Calculated properties

[optB88-vdW] half-Heusler BiRhZr, +2% (001) biaxial strain: computed lowest direct band-gap energy E_dir = 0.719 eV